According to DFT-PBEsol, LiBaSF (P4/nmm, no. 129) has a calculated band gap of 3.53 eV.
According to PET-OMat-S (machine-learned potential), ScInN2 (C2/m, no. 12) has a volume of 12.3 Å³/atom.